{"compound": "rhombohedral Hg2AsI(11-20) surface", "space_group": "R3m, no. 160", "system": "9.0 Å thick layer", "method": "PBEsol", "mean nearest-neighbour (NN) spacing [Å]": 2.593, "slab thickness between the outermost nuclei [Å]": 7.329, "shortest nearest-neighbor distance [Å]": 2.487}
{"compound": "orthorhombic ZrHfO4(100) surface", "space_group": "Pmmn, no. 59", "system": "5.3 Å thick layer", "method": "LDA", "mean nearest-neighbour (NN) spacing [Å]": 2.070, "slab thickness between the outermost nuclei [Å]": 3.670, "shortest nearest-neighbor distance [Å]": 2.008}
{"compound": "rhombohedral Cu3AgPt(11-20) surface", "space_group": "R3m, no. 160", "system": "8.2 Å thick layer", "method": "PBE", "mean nearest-neighbour (NN) spacing [Å]": 2.530, "slab thickness between the outermost nuclei [Å]": 7.347, "shortest nearest-neighbor distance [Å]": 2.440}
{"compound": "fluorite-type NiSi2(110) surface", "system": "9.6 Å thick layer", "method": "PBE", "mean nearest-neighbour (NN) spacing [Å]": 2.323, "slab thickness between the outermost nuclei [Å]": 7.778, "shortest nearest-neighbor distance [Å]": 2.283}
{"compound": "hexagonal Ru3Re(0001) surface", "space_group": "P63/mmc, no. 194", "system": "8.6 Å thick layer", "method": "PBEsol", "mean nearest-neighbour (NN) spacing [Å]": 2.549, "slab thickness between the outermost nuclei [Å]": 6.307, "shortest nearest-neighbor distance [Å]": 2.539}
{"compound": "Zn2NCl", "space_group": "Pna21", "system": "(010) surface, 10.9 Å film", "method": "PBEsol", "mean nearest-neighbour (NN) spacing [Å]": 1.974, "slab thickness between the outermost nuclei [Å]": 9.554, "shortest nearest-neighbor distance [Å]": 1.810}
{"compound": "cubic GaSb(110) surface", "system": "4.4 Å thick layer", "method": "r²SCAN", "mean nearest-neighbour (NN) spacing [Å]": 2.608, "slab thickness between the outermost nuclei [Å]": 2.743, "shortest nearest-neighbor distance [Å]": 2.608}
{"compound": "orthorhombic SnAgAu2(001) surface", "space_group": "Cmcm, no. 63", "system": "9.9 Å thick layer", "method": "PBEsol", "mean nearest-neighbour (NN) spacing [Å]": 2.890, "slab thickness between the outermost nuclei [Å]": 7.368, "shortest nearest-neighbor distance [Å]": 2.873}
{"compound": "rhombohedral Al4PAs2Sb(11-20) surface", "space_group": "R3m, no. 160", "system": "8.2 Å thick layer", "method": "PBE", "mean nearest-neighbour (NN) spacing [Å]": 2.448, "slab thickness between the outermost nuclei [Å]": 7.374, "shortest nearest-neighbor distance [Å]": 2.343}
{"compound": "FeCo5", "space_group": "P-6m2", "system": "(11-20) surface, 4.9 Å film", "method": "PBEsol", "mean nearest-neighbour (NN) spacing [Å]": 2.351, "slab thickness between the outermost nuclei [Å]": 3.688, "shortest nearest-neighbor distance [Å]": 2.342}
{"compound": "MgZn2S2Se", "space_group": "I-4m2", "system": "(100) surface, 6.0 Å film", "method": "PBE", "mean nearest-neighbour (NN) spacing [Å]": 2.361, "slab thickness between the outermost nuclei [Å]": 4.359, "shortest nearest-neighbor distance [Å]": 2.304}
{"compound": "cubic Al(311) surface", "space_group": "Fm-3m, no. 225", "system": "8.5 Å thick layer", "method": "PBEsol", "mean nearest-neighbour (NN) spacing [Å]": 2.754, "slab thickness between the outermost nuclei [Å]": 7.185, "shortest nearest-neighbor distance [Å]": 2.753}